| Formula | Case | Method | Calculated widest gap near the Fermi level [eV] | Calculated gap between filled and empty levels [eV] |
|---|---|---|---|---|
| zinc metagermanate ilmenite | substitutional silicon impurity at the germanium site (SiGe), 1/8 substitution | HSE06@PBE | 4.405 | 4.405 |